Crystal & Space group & Case & Method & Result \\
\hline
Sc3Ir & Pnma & 193Ir Mössbauer spectrum & r2SCAN & quadrupole splitting ΔEQ of Ir 3.89 mm/s; EFG tensor eigenvalue Vzz for Ir 21.9 ×10²¹ V/m²; EFG asymmetry parameter η at the Ir site 0.99 \\
wakefieldite (YVO₄) & - & antisite vanadium on the Y sublattice & r2SCAN with HSE06 band edges & zero-phonon energy for electron capture at a centre of charge +1 2.32 eV; relaxation energy E_rel (electron capture, initial charge +1) 0.79 eV; ⟨ħω⟩ (e⁻ capture, initial q = +1) 79 meV; lower bound on the Huang–Rhys factor S for electron capture in charge state +1 10.0; classical activation energy for non-radiative electron capture by a centre of charge +1 0.75 eV; peak emission energy Eem for electron capture at charge +1 (if radiative) 1.54 eV \\
Sc₂TiNiIr₂Al₃ & Amm2 & - & r2SCAN & EFG tensor eigenvalue Vzz for Ir 23.4 ×10²¹ V/m²; EFG asymmetry parameter η at the Ir site 0.77; magnitude of the Ir quadrupole coupling constant 462 MHz; highest nuclear quadrupole resonance frequency of iridium 253 MHz \\
Cu₂InAlS₄ & I4̄2m & - & GW (G₀W₀@r2SCAN) & calculated band-gap energy 1.81 eV \\
KMn(CO₃)F & P6̄c2 & - & r2SCAN + SOC & orbital magnetic moment of manganese with spins along c 0.001 μ_B; Mn orbital moment for magnetization along the a axis 0.002 μ_B \\
SrCaMnWO6 & F-43m & - & r2SCAN + SOC & orbital magnetic moment of manganese with spins along [1 1̄ 1] 0.019 μ_B; orbital magnetic moment of oxygen with spins along [1 1̄ 1] -0.002 μ_B; orbital magnetic moment of oxygen with spins along [110] -0.002 μ_B \\
Ga2TiO5 & P21 & holes & HSE06 + SOC & highest power factor normalised by the relaxation time at 900 K 17 ×10¹⁰ W/(m K² s) \\
Co₂AgZn₃ & Cmmm & - & r2SCAN & Fermi-level density of states 0.25 per eV per atom; γ_band 3.48 mJ/(mol K²) \\